First-principles data

crystal & system & method & remark & result \\
\hline
CH$_3$Cl on δ-Ni$_2$Si(100), Ni-terminated, in the b < a < c axis setting & - & rev-vdW-DF2 & - & shortest Cl-Ni distance (adsorbate Cl, surface Ni) 2.27 Å; largest C-H bond length inside the adsorbate 1.10 Å; adsorbate C–Cl bond length 1.81 Å \\
SiMe2Cl2 adsorbed on bare NiSi(010), in the setting Pnma, whose b is the shortest axis & coverage 0.89 per nm², intact & r2SCAN+rVV10 & the thin slab distorts; the surface is metastable, as it has a lower form; at best metastable, as a reacted form is lower in r2SCAN+rVV10 & shortest adsorbate–surface Cl–Ni distance 2.48 Å; largest change in silicon-chlorine bond length on adsorption 0.036 Å \\
atomic Cl adsorbed on Al/Ni-terminated NiAl(110) precovered with 10.7 O per nm² & 0.94 nm² cell & rev-vdW-DF2 & the surface itself rearranges & shortest Cl-Ni distance (adsorbate Cl, surface Ni) 2.40 Å; shortest Cl-Al distance (adsorbate Cl, surface Al) 2.55 Å \\
Cl(ads) on bare Ni(100), atomic adsorption & coverage 1.04 per nm² & rev-vdW-DF2 & - & shortest adsorbate–surface Cl–Ni distance 2.34 Å \\